Ba$_{2}$SrCaTe$_{4}$ (Cmmm) was studied in HSE06, where its volume equals 39.6 Å³/atom.
Ca2RuH6 (Fm-3m) was studied in GW (G0W0 from PBE), where its computed smallest direct gap equals 3.861 eV.
BaSrCuO$_{2}$Se (I4/mmm) was studied in r²SCAN, where its density of states within about 0.4 eV of the Fermi level equals 0.321 states/eV per atom.
Sc2AlN3 (I4/mmm) (at 4.5 GPa) was studied in LDA (remark: doubtful: the gap is so narrow that the bands may be crossed or inverted), where its computed band gap equals 0.13 eV.
RuCuGa$_{2}$ (P4/mmm) was studied in PET-OMAD-S (machine-learned potential), where its formation energy equals -0.22 eV/atom.
Within HISS, Fe$_{3}$PtB$_{2}$ (Fmm2) is found to have a density of states within about 0.2 eV of the Fermi level of 0.293 states/eV per atom, a spin polarisation near the Fermi level of -25.42 % and a largest spin moment on one atom of 3.231 μB.
Within r²SCAN, AlSc4InN6 (P3m1) is found to have a density of 5.070 g/cm³, a mean distance to the nearest neighbour of 2.211 Å, a lattice constant a of 3.154 Å, a lattice constant c of 15.42 Å and a mean distance from the Al site to its 6 nearest neighbours of 2.134 Å.
Cu$_{4}$As (I4/m) (uniaxial strain ∥ [110]: +1.2%) was studied in PBEsol, where its lowest optical phonon at the zone centre (negative if imaginary) equals 116.2 cm⁻¹.